DFT results

* tetragonal Cu₂O [#96]: SevenNet-0 (machine-learned potential) total energy with respect to the Pn3̄m structure 35.46 meV atom⁻¹